At the LAK ΔSCF on r2SCAN geometries level, a Ga atom (neighbours O at 1.85, 1.85, 1.87 and 1.87 Å; nearest metal Ga at 3.03 Å; 3.84 Å from the defect) at interstitial H (charge +1; as a hydroxyl; nearest metals Zn at 2.2 Å, Zn at 2.4 Å, In at 2.5 Å, Ga at 2.7 Å and Ga at 2.8 Å) in amorphous InGaZnO4 (remark: not checked against measurements; a learned potential made the glass; without the cell's charged background, about 0.2 eV higher per unit of positive charge) shows a ΔEB(Ga 2p) with respect to the pristine-film Ga average of 0.31 eV.